Computed values

Crystal & Space group & Case & Method & Remark & Result \\
\hline
Hf3TiN2 & C2/m & - & r²SCAN & - & bulk modulus B 196 GPa \\
Mn$_{2}$Ru$_{3}$Al$_{6}$ & I4/mmm, no. 139 & - & r²SCAN & - & max. atomic moment 3.10 μ_B; magnetization 0.00 T; spin polarization ratio at the Fermi energy (absolute value) 0.00 %; E(lowest non-FM order) − E(FM) -60 meV per magnetic atom \\
VO(0 1 0) surface & Pmmn, no. 59 & - & r2SCAN+U & - & ΔE$_{ads}$(H$_{2}$O) at a metal/metalloid cation site -0.70 eV; ΔE$_{ads}$(NH$_{3}$) at a metal/metalloid cation site -0.80 eV; H$_{2}$O adsorption energy minus NH$_{3}$ adsorption energy on a metal/metalloid cation 0.10 eV \\
CaBiMg$_{28}$Cr$_{2}$O$_{32}$ & C2/m, no. 12 & - & r2SCAN+U & the magnetic order is undecided & max. atomic moment 3.04 μ_B; magnetization 0.16 T; E(lowest non-FM order) − E(FM) 0.0 meV per magnetic atom \\
ScSnH & P-6m2 & - & RPA on RPBE's orbitals, for r2SCAN's lowest face & - & surface energy in the random phase approximation 0.97 J m⁻² \\
LiNi$_{2}$S$_{2}$ & P$\bar{3}$m1, no. 164 & - & r²SCAN & - & E$_{f}$ -0.68 eV atom⁻¹ \\
Ba$_{2}$MnO$_{4}$ & Pnma, no. 62 & - & r²SCAN & - & atomic volume 16.6 Å^3/atom \\
Ca3CePt4 & Pm & (001) surface & the study of a molecule's splitting in DFT (r2SCAN, on a path from the gas that only a learned potential relaxed) & on the Ca side of (001) & r2SCAN H$_{2}$S(g) dissociative chemisorption barrier 0.00 eV \\
Na$_{2}$CuAlP$_{2}$ & Ibam, no. 72 & - & r2SCAN+rVV10 & - & shallow-donor binding energy in the hydrogenic effective-mass approximation 67.2 meV; hydrogenic donor radius 8.8 Å; ε$_{static}$ (point-charge screening) 12.3 \\
BaCrF$_{4}$ & I4/mcm, no. 140 & - & PBEsol & - & total magnetic moment per atom 0.00 Bohr magnetons per atom \\
MgTiPt$_{2}$ & P4/mmm, no. 123 & - & r²SCAN & - & atomic volume 15.5 Å^3/atom \\
SrCo$_{2}$(AsO$_{4}$)$_{2}$ & I4$_{1}$cd, no. 110 & neutral O vacancy defect (Vac$_{O}$), O-rich & r2SCAN+U & - & formation enthalpy 2.85 eV \\